- one H atom filling a monovacancy 1.8 Å beneath the Rh(100) surface, H off-centre in the vacancy, vacancy formation energy included: RPBE on rescaled rev-vdW-DF2 geometries (remark: the same calculation in rev-vdW-DF2 missed its lab check on pure metals) substitution energy (H taken from gaseous ½ H2, Rh returned to solid Rh) 1.08 eV, segregation energy (from the like site 3.7 Å deep, negative if this site is favored) -0.68 eV
- zirconium substituted for one silicon atom 2.6 Å beneath the silicon-terminated (011) surface of RhSi with the MnP-type structure, indices refer to a cell with b < a < c: BEEF-vdW on rescaled rev-vdW-DF2 geometries (remark: the same calculation in rev-vdW-DF2 missed its lab check on pure metals) substitution energy (Zr taken from solid Zr, Si returned to solid Si) 0.40 eV
- Ni/Si-terminated NiSi(010) slab with Sb substituted for one of its top-layer Si atoms, indices refer to a cell with b < a < c: RPBE on rescaled rev-vdW-DF2 geometries (remark: the same calculation in rev-vdW-DF2 missed its lab check on pure metals) substitution energy (Sb taken from gaseous SbH3 minus 3/2 H2, Si returned to solid Si) -1.59 eV, segregation energy (from the like site 5.0 Å deep, negative if this site is favored) -2.14 eV
- P in place of one Si atom 2.1 Å below the Sc-terminated ScSi(010) surface, axes c < a < b: r²SCAN+rVV10 on rescaled rev-vdW-DF2 geometries (remark: the same calculation in rev-vdW-DF2 missed its lab check on pure metals; run without spin, though it may be magnetic) substitution energy (P taken from gaseous PH3 minus 3/2 H2, Si returned to solid Si) -0.81 eV